{"formula": "cubic In2O3", "case": "molybdenum-on-indium substitution adjacent to a magnesium-on-indium substitution, charge +2, on the In site with 6 O at 2.18 Å and the In site with 6 O at 2.13 to 2.23 Å, atom: Mg with 6 O at 2.03 to 2.51 Å, part of the defect", "xc": "r2SCAN", "ground-state Bader charge of Mg [e]": 1.70}
{"formula": "m-HfO2", "case": "copper interstitial adjacent to a magnesium-on-hafnium substitution, charge -1, atom: Mg with 6 O at 1.99 to 2.40 Å and 1 Cu at 2.41 Å, part of the defect", "xc": "r2SCAN", "ground-state Bader charge of Mg [e]": 1.69}